Computed values

When ScMnCoSi2 [P4/nmm] is calculated with r²SCAN (remark: the magnetic order is undecided), the net moment is 0.4 μB per atom.
When the (112) surface of HfTaOs4Al2 [P4/mmm] is calculated with r²SCAN, the surface energy is 2.8 J/m².
When NaBaAlWO6 [P1] is calculated with r²SCAN, the energy of formation is -2.8 eV per atom.
When NiSi2O5 [P1] is calculated with r2SCAN+U, the density is 2.88 g/cm³.